formula, symmetry, system, method, remark, total magnetic moment per atom [μ_B/atom], measured
monoclinic Mn2Ge2Se3Te, "Pm, monoclinic", -, LDA, -, 1.18, -
tetragonal Cr2HF, "P-4m2, tetragonal", at 1.5 GPa, PBE, not the ground state, 1.32, -
monoclinic Co-Ni-Al compound CoNiAl2, "Pm, monoclinic", -1.6% biaxial strain in the (001) plane, PBEsol, -, 0.07, -
hexagonal cesium potassium nickel fluoride CsK2Ni2F9, "P63/mmc, hexagonal", -, PBE+U, -, 0.43, -
rhombohedral cobalt bismuth tin oxide CoBi2SnO6, "R3, rhombohedral", -, PBE, -, 0.11, -
orthorhombic iron digermanide (FeGe2), "Fmmm, orthorhombic", -2% biaxial strain in the (110) plane, PBEsol, -, 0.00, -
hexagonal tantalum rhenium selenide TaReSe4, "P-6m2, hexagonal", -, PBEsol, -, 0.00, -
tetragonal strontium ruthenium tin oxide Sr2RuSnO6, "I4/m, tetragonal", "+2.4% uniaxial strain along [100], other dimensions held", PBE, not the ground state, 0.20, -
full-Heusler MnCo2Si, -, -, SCAN, -, 1.25, saturation moment per atom = 1.25 μB (L2_1 Heusler)
cubic lithium lead titanium hydride LiPbTiH6, "F-43m, cubic", +1% biaxial strain in the (001) plane, PBE, -, 0.06, -
VMoSeTe3, -, sheet, LDA, -, 0.00, -
trigonal Mn4Sn2CN, "P-3m1, trigonal", -, PBEsol, -, 0.84, -